Calculated properties

MACE-MPA-0 (machine-learned potential) predicts that AlIn₂GaO₆ (P-6m2) has a ΔHf of -2.2 eV per atom.